First-principles data

Q: What does DFT-PBEsol give for L12 TiAl3 in #221?
A: The volume is 15.4 Å³/atom.

Q: What does r2SCANh give for BaSnO2 in Pbcm?
A: The volume is 19.9 Å³/atom.

Task: estimate the DFT-HSE06 result for Sr3Ir2O9 in #167.
Answer: volume 13.2 Å³/atom

Task: estimate the r2SCAN+rVV10 result for SrSb2P in #12.
Answer: volume 29.1 Å³/atom